Computed values

Formula, Space group, System, Method, Remark, Result
In₂SnSe, I-42d, -, r2SCAN+rVV10, -, magnetization M 0.00 μB/atom
Ti₂O₃(1 3 0) surface, Immm, on: cation, r2SCAN+U, with the H2O split, adsorption energy for H₂O bound to a cationic metal or metalloid centre -1.09 eV; ΔΔE_ads(H₂O − NH₃) at a metal/metalloid ion site -0.04 eV